First-principles data

crystal  system  functional  remark  elastic stopping cross section at 107 eV [eV Å²]  elastic stopping cross section at 322 eV [eV Å²]  elastic stopping cross section at 1075 eV [eV Å²]  elastic stopping cross section at 3224 eV [eV Å²]
pair of neutral Li and Nb atoms in vacuum  lithium projectile, niobium target at rest, energies in the laboratory system, classical scattering by the repulsive branch of the lowest state identified  scalar-relativistic r2SCAN  not checked against measurements  27.8  42.8  60.9  68.1